- Ag1 Al1 Cu6 (Cmmm): DFT-PBEsol (remark: doubtful: it relaxed to a cell whose proportions differ from the given one's by over 8%) DOS within ~0.4 eV of EF 0.276 states/eV per atom, ΔE_mix vs. Immm Cu₃Al and Immm Cu₃Ag 2.982 meV per atom
- Bi1 Mo1 Ti4 (C2/m), Pb_Bi defect, 1 in 6: hybrid DFT (HSE06) DOS within ~0.4 eV of EF 0.508 states/eV per atom
- IrCo (I41/amd), neutral Ir vacancy, 36-atom cell: DFT (r2SCAN) DOS within ~0.4 eV of EF 1.100 states/eV per atom, spin polarization ratio near the Fermi energy -24.17 %, largest local magnetic moment (spin contribution) 1.961 Bohr magnetons
- Rh3PtAl4 (P4/mmm), neutral Rh-on-Al antisite (next to 8 Rh), 32-atom cell: DFT-PBEsol DOS within ~0.4 eV of EF 0.436 states/eV per atom
- Hf1 O4 W1 (P4/nmm): DFT (LDA) DOS within ~0.4 eV of EF 0.700 states/eV per atom
- C1 Mo2 N3 Ta2 (P3m1), W_Mo defect (next to 3 C and 3 N), 25% W: DFT-PBEsol DOS within ~0.4 eV of EF 0.312 states/eV per atom
- Au4 Ga1 Ge3 La2 (P4̄m2), Tl_Ga defect, 1 in 4: HSEsol DOS within ~0.4 eV of EF 0.286 states/eV per atom
- Al4 Au3 Ca2 In1 (P4̄m2), Nᵢ (q = 0) defect, 30-atom cell: DFT (r2SCAN) DOS within ~0.4 eV of EF 0.381 states/eV per atom
- WMoPd4 (P4/mmm), Ta substituting for W, 1 in 9: r2SCAN+SOC DOS within ~0.4 eV of EF 0.713 states/eV per atom
- Hf2 Ir9 Zr1 (P4/mmm): DFT (r2SCAN) DOS within ~0.4 eV of EF 0.693 states/eV per atom
- Al1 La1 Zn1 (C2/m), V_Al (q = 0) defect, 24-atom cell: DFT (r2SCAN) DOS within ~0.4 eV of EF 0.580 states/eV per atom
- Zr6CoIn2 (P-62m), Sc substituting for Zr (13-fold site), 1 in 18: DFT-PBEsol DOS within ~0.4 eV of EF 1.105 states/eV per atom
- ordered Sr₄As₀.₅P₂.₅ (I4̄): hybrid DFT (HSE06) DOS within ~0.4 eV of EF 0.738 states/eV per atom
- Ca1 Hf9 Mg2 N3 (P3̄m1): rMS-RPBEl DOS within ~0.4 eV of EF 0.595 states/eV per atom
- Se1 Si1 Th1 (I4/mmm), V_Se (q = 0) defect, 30-atom cell: hybrid DFT (HSE06) DOS within ~0.4 eV of EF 0.215 states/eV per atom
- Nb48Te15Br (Pm-3): AM05 DOS within ~0.4 eV of EF 0.546 states/eV per atom
- Al7 Fe9 In5 (P1): DFT (r2SCAN) DOS within ~0.4 eV of EF 0.412 states/eV per atom, spin polarization ratio near the Fermi energy -38.54 %, largest local magnetic moment (spin contribution) 2.642 Bohr magnetons, ΔE_mix vs. C2/m Fe₃Al₄ and C2/m Fe₃In₄ 65.20 meV per atom
- Ca3 Zn1 (Cmcm), Zr_Ca defect (6-fold site), 1 in 18: hybrid DFT (HSE06) DOS within ~0.4 eV of EF 0.810 states/eV per atom
- Hf3 S2 Se3 Ta1 Te3 (Pm): r2SCAN+D3(BJ) DOS within ~0.4 eV of EF 0.337 states/eV per atom, modulus of rigidity (Hill average) 21.65 GPa, VRH-averaged elastic modulus E 52.78 GPa, ΔE_mix vs. P2/m Hf₃TaS₂Se₆ and P2/m Hf₃TaS₂Te₆ 9.987 meV per atom, ν_VRH 0.219
- A15 Nb₃Si (Pm3̄n), Cd_Si defect, 1 in 8: optB88-vdW DOS within ~0.4 eV of EF 1.092 states/eV per atom
- Ag2 Au1 Sn1 (I4̄m2): DFT (r2SCAN) DOS within ~0.4 eV of EF 0.242 states/eV per atom
- Nb2GaC MAX phase (P63/mmc): r2SCAN-L DOS within ~0.4 eV of EF 0.410 states/eV per atom
- Hf2 In1 Te4 (P2/m): DFT-PBEsol DOS within ~0.4 eV of EF 0.419 states/eV per atom
- Nb3 S1 (C2): r2SCAN+D3(BJ) DOS within ~0.4 eV of EF 0.575 states/eV per atom